Simulation summary

1. antipolar Pbca ZrO₂ co-doped with 6.25% Y and 3.12% Ce on the cation sublattice and charge-compensated by 1.56% vacancies on the O sublattice, 0 GPa, Zr₂₉Y₂CeO₆₃ quasirandom supercell, single configuration: DFT (r2SCAN) (remark: not checked against measurements) E − E_Pca2_1 -3.4 meV per formula unit
2. AlAs (F4̄3m), coherent twin boundary on (111), rotation twin, 3% tensile strain normal to the plane, including the work done against that constant stress: LDA on r²SCAN geometries fault-induced potential step ΔV (electron potential energy), crossing towards the cation face 0.016 eV
3. clean NiAl(110), C atom (bonded to 2 H, N and C; one of 2 alike) of intact adsorbed SiH3(NEt2), coverage 1.08 × 10¹⁴ cm⁻²: r²SCAN ΔSCF on r²SCAN+rVV10 geometries (remark: not checked against measurements; the hole is probably overscreened in this small cell) core-level C 1s binding-energy shift (relative to C bonded to 2 H, N and C in gaseous SiH3(NEt2), after adding the adsorbate-free surface's work function) -0.69 eV, final-state (screening) part of the C 1s shift (relative to C bonded to 2 H, N and C in gaseous SiH3(NEt2), after adding the adsorbate-free surface's work function) -2.07 eV
4. W-doped β-Ga₂O₃ (C2/m, 8.33% of Ga sites substituted, 3.2×10²¹ cm⁻³), dopants: neutral and periodic, site neighbors: 6 O, lattice: undoped r2SCAN, site symmetry: m, SOC: off: HSE06 on r²SCAN geometries (remark: not checked against measurements) rms electron–defect scattering matrix element of the dopant multiplied by supercell volume Ω, for q = 0.87 Å⁻¹ at 1.74 eV from the conduction band edge 20 eV Å³
5. monoclinic ZrO₂ (P2₁/c), S dopant on an O site, charge 0, on the O site with 3 Zr at 2.05 to 2.16 Å, atom: O with 4 Zr at 2.10 to 2.27 Å, 4.3 Å from the defect: HSE06 ΔSCF on r²SCAN geometries (remark: such values missed their lab check) O 1s core-level shift relative to the same site in the perfect crystal 0.27 eV, O 1s core-level binding energy shift relative to the average over O sites in the perfect crystal 0.52 eV
6. ZnO, Zn vacancy, charge -1, spin 1/2, about Cs symmetry, nucleus: Zn with 4 O at 1.96 to 1.99 Å, 3.55 Å from the atom with the most spin, mean of 2 alike: DD-PBE0 on HSE06 geometries (remark: the isotropic part lacks core polarization) isotropic hyperfine coupling constant of ⁶⁷Zn -1.08 MHz, ⁶⁷Zn anisotropic hyperfine constant b (A∥ = a + 2b) 0.07 MHz
7. PtSi (Pnma), H at an interstitial site: RPBE + defect scattering theory (remark: not checked against measurements; the crystal distorts easily, so it may depend on the cell; may depend on the cell's size; may not be converged with the cell's size) Δρ0,avg/c in the dilute limit 17.7 μΩ cm per at.%
8. rutile SnO₂ (P4₂/mnm), Li dopant on a Sn site, q = -3, n_def = 1 × 10²⁰ cm⁻³, no scattering by free carriers: HSE06 (partly with r²SCAN force constants) + T-matrix and Boltzmann transport (remark: the same calculation in r2SCAN missed its lab check on dopants that give free carriers; the defect's scattering is probably a little low) average defect scattering rate of 1.5 THz phonons from the force-constant difference alone 20 ns⁻¹, average defect scattering rate of 2 THz phonons from the force-constant difference alone 88 ns⁻¹, average defect scattering rate of 3 THz phonons from the force-constant difference alone 85 ns⁻¹, average defect scattering rate of 4 THz phonons from the force-constant difference alone 95 ns⁻¹, average defect scattering rate of 6 THz phonons from the force-constant difference alone 150 ns⁻¹, average defect scattering rate of 8 THz phonons from the force-constant difference alone 110 ns⁻¹